Calculated properties

RPBE gives RbYCr2O6 [P4/mmm] a total magnetic moment per atom of 0.4 Bohr magnetons per atom. DFT (PBE) gives Ba4AlFeNb2O12 [Amm2] a total magnetic moment per atom of 0.2 Bohr magnetons per atom.